Calculated properties

ZrAuGa2 in No. 123
functional: PBEsol
E_form: -0.6 eV per atom